Calculated properties

LiPbF$_3$ (#160); LDA; energy of formation -2.74 eV/atom
Pb$_2$Mg$_2$STe$_2$Se (#38); r2SCAN; energy of formation -0.85 eV/atom